Simulation summary

| crystal | symmetry | system | functional | remark | density of states within about 0.2 eV of the Fermi level [states/eV per atom] |
|---|---|---|---|---|---|
| zinc blende iron mononitride(110) surface | F4̄3m, cubic | 10.3 Å film | GGA-PBEsol | doubtful | 0.734 |
| AuBiAsBr | R3m | sheet, 1 layer | PBE+D3(BJ) | - | 0.140 |
| orthorhombic platinum monosilicide(100) surface | Pnma, orthorhombic | 8.4 Å film | revPBE | - | 0.344 |
| Ni2GeSi | P21 | (001) surface, 9.1 Å film | LDA | - | 0.300 |